Computed values

formula, space group, system, theory, remark, result
Fe5Al4Si(101) slab, P4/mmm, 8.3 Å film, DFT (r2SCAN), "doubtful: the run may have ended in a false, metastable or unconverged electronic or spin state", total magnetic moment per atom 0.6 μB per atom
Fe5Si, P4/mmm, -, DFT (r2SCAN), -, ΔE_f -0.1 eV per atom
Al2Ga2NPAs2, C2, -, WC, doubtful: it includes the strain energy of another functional's geometry, enthalpy of mixing ΔH_mix from the I-42m end members Ga4NPAs2 and Al4NPAs2 -0.084 meV/atom
Sc4BBrCl4(010) slab, C2/m, 3.6 Å film, r2SCAN+SOC, -, electron affinity χ 2.6 eV
Ca2Ni3CuSi2(11-20) slab, P3m1, 6.0 Å film, hybrid DFT (HSE06), -, DOS near E_F (about ±0.2 eV) 0.419 states/eV per atom
SrCaRhAgN, Pmmm, -, BEEF-vdW, -, calculated E_g 0.0 eV
ordered PbS0.6Se0.4(110) slab, C2/m, 8.0 Å film, DFT (r2SCAN), -, electron affinity χ 3.5 eV
Sc4NS, C2/m, "(010) surface, 8.4 Å film", PET-OMat-S (machine-learned potential), -, surface energy per unit area 1.2 J m-2
Cd6STe5, C222, "substitutional arsenic impurity at the tellurium site (As_Te) (site 1 of 3), 1 in 20", hybrid DFT (HSE06), "doubtful: a missing or small moment may come from starting with too little spin, or none", calculated largest spacing between adjacent energy levels near the Fermi level 1.374 eV; calculated E_gap (HOMO-LUMO) 0.000 eV
CsRbBr2F2, I4mm, -, DFT (PBEsol), -, cell volume per atom 28 Å3/atom
KIO2F2, Pca21, "substitutional zirconium impurity at the iodine site (Zr_I), 1 in 4", ωB97X, "doubtful: a hybrid seldom loses a moment, so this one has probably kept a false state from its start", calculated largest spacing between adjacent energy levels near the Fermi level 5.160 eV; calculated E_gap (HOMO-LUMO) 0.000 eV; net μ_spin per cell 0.000 Bohr magnetons; highest spin magnetic moment among all atomic sites 0.000 Bohr magnetons
Ti2Ni3Si4, Cmce, -, PET-OMat-S (machine-learned potential), -, polycrystalline shear modulus in the Voigt-Reuss-Hill approximation 76.85 GPa; isotropic Young's modulus in the Voigt–Reuss–Hill (VRH) scheme 201.3 GPa; Poisson's ratio (Voigt–Reuss–Hill average) 0.310; polycrystalline P-wave velocity 7.064 km/s; transverse elastic wave velocity in the polycrystal 3.709 km/s; elastic Debye temperature θ_D 529.5 K
Mn3Pt(111) slab, Pm-3m, 6.2 Å film, hybrid DFT (HSE06), -, DOS near E_F (about ±0.2 eV) 0.344 states/eV per atom; spin polarization near the Fermi level -53.94 %; highest spin magnetic moment among all atomic sites 3.977 Bohr magnetons
LaScAl2, P4/mmm, -, r2SCAN+SOC, -, ΔE_f -0.4 eV per atom
Co7PdMn4Ga4, Amm2, middle pair, DFT (PBEsol), -, minimum Pd–Pd separation 4.024 Å
GaAlP2, P21/m, "(001) surface, 19.3 Å film", HISS, doubtful: it includes the strain energy of another functional's geometry, surface energy per unit area 0.5 J m-2
Hf5S3Se5Te2, P3m1, "neutral antisite sulfur on the selenium sublattice (S_Se) (site 5 of 5), 45-atom cell", r2SCAN+D3(BJ), -, mean radial shift ⟨Δr⟩ of the defect's first neighbours (negative if inward) -0.034 Å; largest displacement of a host atom 0.034 Å
TiW2Mn(110) slab, F-43m, 6.5 Å film, PBEsol+DMFT, -, largest local d moment surviving at long times in the paramagnet 1.913 Bohr magnetons; max. d-shell μ_inst 2.721 Bohr magnetons; quasi-particle mass in units of the bare band mass 2.029
CdSiAs2, P-4m2, "neutral As vacancy, 32-atom cell", r2SCAN+SOC, -, DOS near E_F (about ±0.4 eV) 0.188 states/eV per atom
Hf2ZrNbS8, P-3m1, "substitutional selenium impurity at the sulfur site (Se_S) (site 1 of 4), 1 in 24", mBEEF, -, DOS near E_F (about ±0.4 eV) 0.212 states/eV per atom
Na3Ca2TaO6(001) slab, Fddd, 9.8 Å film, HSEsol, -, calculated E_g 3.9 eV
Au3In5Sb(010) slab, Imm2, 7.0 Å film, DFT (r2SCAN), -, surface energy per unit area 0.6 J m-2
In2Ga5P3Sb4, P1, -, SOGGA, -, calculated E_gap (HOMO-LUMO) 0.000 eV
MgIrGe, P4/nmm, -, r2SCAN+rVV10, doubtful: it includes the strain energy of another functional's geometry, ΔE_f -0.5 eV per atom